crystal & case & method & remark & result \\
\hline
hydroxylated anatase TiO2(001), with 4.7 terminal OH per nm² & Ti atom (in C6H15O3Ti; bonded to 3 O, and to 2 O of the surface) of the adsorbed product of the step O-Ti(OiPr)3* + H2O → O-Ti(OH)(OiPr)2* + iPrOH (earlier: Ti(OiPr)4 binds at O-H and loses OiPr as iPrOH), coverage 0.78 per nm² & r²SCAN ΔSCF on r²SCAN+rVV10 geometries & its lab check passed, but had no case like this; the real surface's full reconstruction is left out; its calibration, in a metal, may not carry over; the product may have lower forms; less sure for a transition metal in a compound & EB(Ti 2p3/2) (adsorbate-free surface E_vac = 0, calibrated to one experimental line) 463.03 eV \\
clean (100)-oriented TiN surface & surface Ti atom (bonded to 5 N, and to N of the adsorbate; 0.1 Å below the adsorbate-free surface's top heavy atom; one of 2 alike) beside the adsorbed product of the step Hf(NMe2)4 → Hf(NMe2)3* + NMe2*, coverage 0.86 per nm² & PBEsol ΔSCF on r²SCAN+rVV10 geometries & its lab check passed, but had no case like this; the program warned about the relaxation's electronic state; its calibration, in a metal, may not carry over; the product may have lower forms & Ti 2p3/2 core-electron binding energy (CEBE) from EF on a scale anchored to one measured line 454.69 eV \\
pristine C54 TiSi2(001) & surface Ti atom (bonded to 8 Si, and to 5 C of the adsorbate; 0.5 Å above the adsorbate-free surface's top heavy atom) beside intact adsorbed CoCp2, coverage 0.64 per nm² & RPBE ΔSCF on r²SCAN+rVV10 geometries & its lab check passed, but had no case like this; the thin slab distorts; the surface is metastable, as it has a lower form; partly dissociated, with a bond stretched by over 18%; its calibration, in a metal, may not carry over & Ti 2p3/2 core-electron binding energy (CEBE) from EF on a scale anchored to one measured line 454.38 eV \\
monoclinic HfO2(010) slab contacted on both sides by TiN(001), with a surplus of 3.7 O atoms nm⁻² & added Ti atom (bonded to 6 O at 1.77 to 2.65 Å; 3.2 Å into the monoclinic HfO2(010) from the electrode's outer plane) at Ti on Hf's site (3.2 Å into the monoclinic HfO2(010) from the electrode's outer plane) in a stack & r²SCAN ΔSCF & atoms' shifts narrowly missed their lab check; one small model of the interface; a final state screened by an electron from the metal, up to 1 eV under the poorly screened one & BE(Ti 2p3/2) from the Fermi level after calibration against a single measured line 456.80 eV; shift in the titanium 2p binding energy from its average in the interior of the electrode in the structure without the defect 1.84 eV \\
amorphous HfO2 capacitor with Ti3AlC(001) electrodes & Ti atom (bonded to 2 C at 2.04 to 2.08 Å and 4 Al at 2.79 to 3.10 Å; 4.1 Å into the electrode from the electrode's outer plane) in a stack & r²SCAN ΔSCF & atoms' shifts narrowly missed their lab check; one small model of the interface; the stack's own moments are left out & BE(Ti 2p3/2) from the Fermi level after calibration against a single measured line 454.26 eV; ΔBE (Ti 2p, vs. electrode-interior mean) 0.03 eV \\
amorphous Ta2O5 capacitor with TiN(001) electrodes & Ti atom (bonded to 6 N at 2.10 to 2.14 Å; 4.2 Å into the electrode from the electrode's outer plane) in a stack & r²SCAN ΔSCF & atoms' shifts narrowly missed their lab check; one small model of the interface & BE(Ti 2p3/2) from the Fermi level after calibration against a single measured line 455.10 eV; ΔBE (Ti 2p, vs. electrode-interior mean) -0.02 eV \\
TiN(001)/ZrO2(010)/TiN(001) heterostructure with ZrO2 in the monoclinic phase & Ti atom (bonded to 6 N at 2.09 to 2.15 Å; 4.2 Å into the electrode from the electrode's outer plane) in a stack & PBEsol ΔSCF on r²SCAN geometries & atoms' shifts narrowly missed their lab check; one small model of the interface; the stack has a lower, rebuilt form; the stack's own moments are left out & BE(Ti 2p3/2) from the Fermi level after calibration against a single measured line 455.55 eV; ΔBE (Ti 2p, vs. electrode-interior mean) 0.00 eV; initial-state Ti 2p CLS (vs. electrode interior average) 0.00 eV; final-state contribution to the Ti 2p core-level shift relative to the mean line inside the electrode 0.00 eV \\
p(2×2)-O/Ir(111) (0.25 ML, fcc hollow) & Ti atom (bonded to 4 Cl, and to O of the surface) of intact adsorbed TiCl4, coverage 0.98 per nm² & r²SCAN ΔSCF on r²SCAN+rVV10 geometries & its lab check passed, but had no case like this; its calibration, in a metal, may not carry over; less sure for a transition metal in a compound & Ti 2p3/2 core-electron binding energy (CEBE) from EF on a scale anchored to one measured line 455.79 eV \\
gaseous dichlorobis(cyclopentadienyl)titanium (TiCp2Cl2) & Ti atom (bonded to 2 Cl and 10 C), isolated molecule & PBEsol ΔSCF on r²SCAN+rVV10 geometries & its calibration, in a metal, may not carry over; less sure for a transition metal in a compound & Ti 2p3/2 core-electron binding energy (CEBE) relative to vacuum after calibration to a single measured line 462.24 eV \\